DFT results

According to r2SCAN+rVV10, Be-substituted polar orthorhombic HfO2 with Be on 3.12% of cation sites and 1.56% of the O sites vacant to compensate it (film orientation (111), -2% biaxial strain, Hf31BeO63 simulation cell, one quasi-random structure) has an average Bader charge of Be of 1.76 e, an average Bader charge of Hf of 2.72 e and an average Bader charge of O of -1.37 e.